DFT results

DFT-r2SCAN run on orthorhombic TiTaNb2Si2 (Immm) (remark: doubtful: the cell and its end members may not have kept one structure) finished: excess enthalpy over a mechanical mixture of I4/mmm NbTiSi and I4/mmm NbTaSi = -9.964 meV/atom